Computed values

DFT-HSE06 run on Ba2LuO3Cl (P4/nmm) finished: calculated energy band gap = 4.9 eV
DFT-PBEsol run on BaAg2ZnSn (Imm2) finished: E_form = -0.3 eV/atom
DFT-r2SCAN run on half-Heusler YNiBi, at 2 GPa finished: V/N = 22 Å³/atom
DFT-HSE06 run on CdHfF6 (Fm-3m), at 16 GPa finished: calculated Eg (direct) = 8.866 eV
r2SCAN+rVV10 run on Au8Al (I4/mmm) (remark: doubtful) finished: average DOS within approximately ±0.2 eV of the Fermi level = 0.311 states/eV per atom
SevenNet-l3i5 (machine-learned potential) run on SrAuIn2Ge (I4mm) finished: E_form = -0.5 eV/atom
M08-SO run on LiOsCl6 (P-1) finished: net magnetization = 0.0 Bohr magnetons per atom
DFT-PBEsol run on Co5Al2In (I4/mmm) finished: net magnetization = 0.6 Bohr magnetons per atom
DFT-PBEsol run on MnInAl2 (I4/mmm) finished: lattice constant a = 3.901 angstrom, lattice parameter c = 8.209 angstrom, density = 5.947 g/cc, mean nearest-neighbor separation = 2.759 angstrom
DFT-PBEsol run on Ag4Au2TaNbS8 (P-4m2) finished: hole conductivity effective mass (directional harmonic mean) = 0.620 m_0, Hill shear modulus = 16.27 GPa, VRH-averaged elastic modulus E = 41.91 GPa, elastic stiffness coefficient c11 = 48.29 GPa, elastic stiffness coefficient c12 = 29.37 GPa, elastic stiffness coefficient c13 = 14.64 GPa
r2SCAN+D3(BJ) run on InGaS2Se (Cmc2_1), -0.75% uniaxial strain along [010] (remark: without LO-TO splitting) finished: highest optical phonon frequency at Γ = 387 cm-1
HSEsol run on Zr4CN (Cmmm) finished: V/N = 16 Å³/atom
SevenNet-0 (machine-learned potential) run on In2ZnSiTe4 (I-42m) finished: max. Γ phonon freq. (computed cell) = 311.4 cm-1
DFT-PBEsol run on AuRhO2 (P6_3/mmc) finished: Debye temperature from elastic constants = 306.8 K
DFT-r2SCAN run on ordered Hf0.75Ti0.25P (P3m1), at 7.5 GPa finished: lattice constant a = 3.567 angstrom, lattice parameter c = 12.04 angstrom, density = 8.855 g/cc, mean nearest-neighbor separation = 2.511 angstrom, d_min(Ti–first shell) = 2.414 angstrom, largest Ti–ligand distance in the first coordination shell = 2.557 angstrom
DFT-r2SCAN run on ordered Zn0.25Cd0.5Hg0.25S (P-42m) finished: V/N = 24 Å³/atom